Computed values

[DFT (PBEsol)] Nb5MoC3N3 in P3m1, trigonal: electronic density of states near the Fermi level (within about 0.4 eV) = 0.400 states/eV per atom
[r2SCAN meta-GGA] Hf2Mo2TiO10 in R3m: calculated density = 8.289 g/cm³, mean NN distance = 2.117 Å, unit-cell parameter a = 3.500 Å, lattice parameter c = 42.86 Å, Mo-site bond length averaged over the 8 nearest neighbours = 2.139 Å